First-principles data

nickel tungsten oxide NiWO4 (Cmmm), magnetic moments reversed on every other (001) plane / optB88-vdW / magnetization M: 0.0 Bohr magnetons per atom